[transition-state theory on r2SCAN+rVV10] TiN(100) (clean surface), reaction [C4H9S]* + RuCpEt(CO)2 → [C4H9S]Ru(C5H5)Et(CO)* + CO (RuCpEt(CO)2 = dicarbonyl(cyclopentadienyl)(ethyl)ruthenium) at a full inhibitor layer of butanethiol (bound by BuSH → C4H9S* + ½ H2; 5.6 per nm²), less one molecule per cell,, 10 Pa gas pressure, 1.78 nm² cell (remark: not checked against measurements; a higher saddle may lie on the way; from a constrained structure, not a true saddle; its electronic state is in doubt; the reference layer relaxed to a lower form; with estimated vibrations): Arrhenius activation energy at 250 °C, relative to the adsorbed state = 3.26 eV, log10(A / s⁻¹) for the reaction from the adsorbed state at 250 °C = 12.0, decadic logarithm of the rate coefficient in s⁻¹ for reaction out of the adsorbed state at 250 °C = -19.4
[ωB97M-V//r2SCAN+rVV10] amorphous SiO2 with 4.1 OH per nm², carrying the product of O-H* + Mo(MeCp)(CO)2(NO) → O-Mo(CO)2(NO)* + MeCpH, reaction Mo(CO)2(NO)* + H2 → Mo(CO)(NO)(H2)* + CO, lateral cell area: 1.45 nm² (remark: not checked against measurements; one patch of a glass that a learned potential made; the slab has a lower form): energy change of reaction from isolated reactants to adsorbed products = 0.74 eV, net reaction energy with reactants and products at infinite separation = 1.03 eV, gaseous product desorption energy = 0.29 eV
[transition-state theory on optB88-vdW//r2SCAN+rVV10] bare Cu(111), reaction Ru(dmpd)2 → Ru(dmpd)* + dmpd* (Ru(dmpd)2 = bis(2,4-dimethylpentadienyl)ruthenium) at a full inhibitor layer of aniline (bound by aniline → C6H6N* + ½ H2; 5.4 per nm²), less one molecule per cell,, 1.48 nm² cell, gas at 10 Pa (remark: not checked against measurements; a surface atom is drawn up, over an unknown barrier; from a constrained structure, not a true saddle; the inhibitors move aside, over an unknown barrier; with estimated vibrations): decadic logarithm of the rate coefficient in s⁻¹ for reaction out of the adsorbed state at 250 °C = -15.5
[transition-state theory on r2SCAN+rVV10] bare Ru(0001) surface, reaction Ru(tmm)(CO)3 → Ru(tmm)(CO)2* + CO* (Ru(tmm)(CO)3 = tricarbonyl(trimethylenemethane)ruthenium) at a full inhibitor layer of butylamine (bound by BuNH2 → C4H10N* + ½ H2; 2.5 per nm²), 10 Pa gas pressure, 1.57 nm² cell (remark: not checked against measurements; from a constrained structure, not a true saddle; the inhibitors move aside, over an unknown barrier; the rate leaves out the wait in a deeper state, so may be far too fast; the top may be a constrained point on the way into the layer; the top may be too high; with estimated vibrations): log10(A / s⁻¹) for the reaction from the adsorbed state at 250 °C = 12.8
[rev-vdW-DF2//r2SCAN+rVV10] Co(0001), with a full layer of H in fcc hollows, reaction MoCl5 → MoCl4* + Cl*, 0.84 nm² cell (remark: r2SCAN+rVV10 missed its lab check on barriers; a structure isn't fully relaxed; the adsorbed molecule has a nearly broken bond; the saddle may be that of another motion): barrier height measured from the adsorbed state = 0.59 eV
[transition-state theory on r2SCAN+rVV10] 4H-SiC(0001) with each outermost Si atom capped by a single OH, tetrakis(tert-butoxo)hafnium adsorbed, 10 Pa gas pressure, 1.80 nm² cell (remark: not checked against measurements; on the hexagonally stacked one of this polytype's two terraces): base-10 logarithm of the equilibrium fractional coverage of the intact adsorbate at 250 °C, without reactions = -7.9
[optB88-vdW//r2SCAN+rVV10] hydroxylated monoclinic HfO2(-111), with 2.3 terminal OH and 2.3 bridging OH per nm², reaction O-H* + RuCp2 → O-Ru(C5H5)* + CpH (RuCp2 = bis(cyclopentadienyl)ruthenium), 1.31 nm² cell (remark: r2SCAN+rVV10 missed its lab check on barriers; the reference surface relaxed to a lower form): barrier height measured from the adsorbed state = 1.74 eV, E_TS relative to the separated reactants = 0.90 eV
[transition-state theory on ωB97M-V//r2SCAN+rVV10] (110)-oriented silicon terminated with one hydrogen per topmost surface atom, GeCl4 adsorbed, 10 Pa gas pressure, 1.25 nm² cell (remark: not checked against measurements): base-10 logarithm of the equilibrium fractional coverage of the intact adsorbate at 250 °C, without reactions = -9.0
[r2SCAN+rVV10] hydroxylated monoclinic ZrO2(-111), with 4.5 bridging OH per nm², carrying the product of Ru(C6H6)(chd) → Ru(C6H6)* + chd, reaction Ru(C6H6)* + H2 → Ru(H2)* + C6H6 (with the co-reactant's H-H bond parted), lateral cell area: 1.33 nm² (remark: not checked against measurements; a lower path may exist): barrier height measured from the adsorbed state = 0.71 eV, E_TS relative to the separated reactants = 0.53 eV
[transition-state theory on r2SCAN+rVV10] bare cubic TaN(100), distorted, reaction MoOF4 → MoF4* + O*, 1.54 nm² cell, gas at 10 Pa (remark: this method missed its lab check on sticking probabilities; a lower path may exist; a structure isn't fully relaxed; the ideal slab's distortion is peculiar to this cell): Arrhenius activation energy at 250 °C, relative to the adsorbed state = 1.30 eV, log10(A / s⁻¹) for the reaction from the adsorbed state at 250 °C = 13.5, decadic logarithm of the rate coefficient in s⁻¹ for reaction out of the adsorbed state at 250 °C = 0.9, log10 of the reaction probability at 250 °C = 0.0
[transition-state theory on optB88-vdW//r2SCAN+rVV10] a-WO3 with 4.1 OH/nm² (W native oxide model), tricarbonyl(trimethylenemethane)ruthenium adsorbed on a full inhibitor layer of 3-hexyne (bound by hexyne + H* → C6H11*; 2.7 per nm²), lateral cell area: 1.46 nm² (remark: not checked against measurements; one patch of a glass that a learned potential made; with estimated vibrations): Arrhenius activation energy of molecular desorption at 250 °C = 0.77 eV, 150 °C rate constant for desorption as the intact molecule, as log10(k/s⁻¹) = 8.3, 250 °C rate constant for desorption as the intact molecule, as log10(k/s⁻¹) = 10.1, 350 °C rate constant for desorption as the intact molecule, as log10(k/s⁻¹) = 11.3
[transition-state theory on optB88-vdW//r2SCAN+rVV10] Cu2O(100) with 5.6 bridging OH per nm² (a model of copper's native oxide), carrying the product of O-H* + Mo(NMe2)4 → O-Mo(NMe2)3* + HNMe2, reaction Mo(NMe2)3* + H2 → MoH(NMe2)2* + HNMe2, 10 Pa gas pressure, 1.43 nm² cell (remark: not checked against measurements; a structure isn't fully relaxed; its electronic state is in doubt): log10(net TOF / s⁻¹) at 150 °C, without competing reactions = -10.9, log10(net TOF / s⁻¹) at 250 °C, without competing reactions = -8.5, log10(net TOF / s⁻¹) at 350 °C, without competing reactions = -6.8, log10(net TOF / s⁻¹) at 450 °C, without competing reactions = -5.6
[HSE06-D3(BJ)//r2SCAN+rVV10] hydroxylated hexagonal La2O3(0001) (10.0 OH/nm²), reaction [C4H9S]* + MoO2Cl2 → Cl* + [C4H9S]MoO2Cl at a full inhibitor layer of butanethiol (bound by BuSH + OH* → C4H9S* + H2O; 5.8 per nm²), lateral cell area: 1.20 nm² (remark: not checked against measurements; from a constrained structure, not a true saddle; the constraint may raise the top; the slab has a lower form; the surface has many forms, and lower ones may exist): E_TS relative to the separated reactants = 0.66 eV, barrier height measured from the adsorbed state = 1.01 eV
[transition-state theory on rev-vdW-DF2//r2SCAN+rVV10 (no better than guessing on published processes)] TiN(111), with a full layer of O in the places of the next N, and H on one O in three versus amorphous Si3N4 with 4.3 NH2 and 4.3 NH per nm², initial uptake of bis(acetylacetonato)dioxomolybdenum with no inhibitor, precursor supplied at 10 Pa (remark: this method missed its lab check on sticking probabilities; first steps on ideal surfaces, not a film's selectivity; one patch of a glass that a learned potential made; the slab has a lower form; this approach missed its lab check on selectivity; uptake on Si3N4 may be too low; uptake on oxidised TiN may be too low): lg of the uptake rate on surface-oxidised TiN relative to that on Si3N4, at 150 °C = -6.6, lg of the uptake rate on surface-oxidised TiN relative to that on Si3N4, at 250 °C = -5.4, lg of the uptake rate on surface-oxidised TiN relative to that on Si3N4, at 350 °C = -4.7
[transition-state theory on rev-vdW-DF2//r2SCAN+rVV10] amorphous Ta2O5 with 4.7 OH per nm², carrying the product of O-H* + Ru(cymene)(chd) → O-Ru(cymene)(chd·H)*, reaction Ru(cymene)(chd·H)* + H2 → RuH(cymene)(chd·H)* + H* (with that H on an atom that held the fragment), 1.27 nm² cell, gas at 10 Pa (remark: not checked against measurements; a by-product's leaving isn't counted; a lower path may exist; a product has no bond to the surface, and might desorb; one patch of a glass that a learned potential made; other bonds change too; the product can fall back, so it assumes a further step that takes 1 s; the slab has a lower form; with estimated vibrations): log10(net TOF / s⁻¹) at 150 °C, without competing reactions = -8.0, log10(net TOF / s⁻¹) at 250 °C, without competing reactions = -6.9, log10(net TOF / s⁻¹) at 350 °C, without competing reactions = -7.5, log10(net TOF / s⁻¹) at 450 °C, without competing reactions = -7.9
[transition-state theory on r2SCAN+rVV10] amorphous MoO3 with 4.1 × 10¹⁴ OH/cm² (model of Mo native oxide), reaction O-H* + Hf(NMe2)4 → O-Hf(NMe2)3* + HNMe2 (Hf(NMe2)4 = tetrakis(dimethylamido)hafnium) at a full inhibitor layer of bis(dimethylamino)dimethylsilane (bound by SiMe2(NMe2)2 + H* → SiC4H12N* + C2H7N; 2.0 per nm²), 10 Pa gas pressure, 1.46 nm² cell (remark: not checked against measurements; from a constrained structure, not a true saddle; one patch of a glass that a learned potential made; the true top may be higher; with estimated vibrations): log10 of the reaction probability at 250 °C = 0.0
[optB88-vdW//r2SCAN+rVV10] bare TiC(100), reaction Hf(NMe2)4 → Hf(NMe2)3* + NMe2* (Hf(NMe2)4 = tetrakis(dimethylamido)hafnium), 1.21 nm² cell (remark: not checked against measurements): annealed-surface reaction energy, separated reactants to adsorbed products = -2.15 eV
[r2SCAN+rVV10] non-crystalline RuO2 skin on Ru(0001) carrying 3.8 OH groups per nm² (native oxide of ruthenium, modelled), H2 adsorbed on a full inhibitor layer of acetic acid (bound by AcOH + OH* → C2H3O2* + H2O; 3.8 per nm²), lateral cell area: 1.57 nm² (remark: one patch of a glass that a learned potential made): change in the cell's dipole moment on adsorption (positive if its positive end points outward) = 0.03 e Å, change in work function upon adsorption = -0.03 eV, ZPE correction to the adsorption energy = 0.15 eV, harmonic-limit adsorption entropy at 250 °C, 1 bar = -119 J/(mol K)
[transition-state theory on r2SCAN+rVV10] bare W(110) surface, reaction C6H18NSi2* → CH2* + C5H16NSi2* at a full inhibitor layer of hexamethyldisilazane (bound by SiMe3(NHSiMe3) → Si2C6H18N* + ½ H2; 2.0 per nm²), lateral cell area: 1.48 nm² (remark: this method missed its lab check on layers' densities and losses; faster ways of decomposing weren't searched; some of the layer's molecules broke further as it was packed; the product can fall back, so it assumes a further step that takes 1 s; the products may lie far above their lowest places; with estimated vibrations): log10(net TOF / s⁻¹) at 150 °C, without competing reactions = 2.7, log10(net TOF / s⁻¹) at 250 °C, without competing reactions = 2.1, log10(net TOF / s⁻¹) at 350 °C, without competing reactions = 1.6, log10(net TOF / s⁻¹) at 450 °C, without competing reactions = 1.3
[transition-state theory on ωB97M-V//r2SCAN+rVV10] amorphous Si2N2O functionalized with NH2 at 1.7/nm², OH at 3.4/nm² and NH at 3.4/nm², reaction Ru(dmbd)(CO)3 → Ru(dmbd)(CO)2* + CO (Ru(dmbd)(CO)3 = tricarbonyl(2,3-dimethylbutadiene)ruthenium), 10 Pa gas pressure, 1.18 nm² cell (remark: r2SCAN+rVV10 missed its lab check on sticking probabilities; its edge-sharing tetrahedra may be unusually reactive; one patch of a glass that a learned potential made; the slab has a lower form): Arrhenius activation energy at 250 °C, relative to the adsorbed state = 1.74 eV, decadic logarithm of the rate coefficient in s⁻¹ for reaction out of the adsorbed state at 250 °C = -3.5, log10(k_rev/s⁻¹) at 250 °C = 7.8, log10 of the reaction probability at 250 °C = -14.7
[rev-vdW-DF2//r2SCAN+rVV10] wurtzite ZnO(0001) surface hydroxylated with 5.6 OH/nm² at bridging sites, bis(ethylcyclopentadienyl)ruthenium adsorbed, lateral cell area: 1.08 nm² (remark: not checked against measurements; the polar slab has an unscreened field): molecular ΔE_ads (negative for binding) = -0.85 eV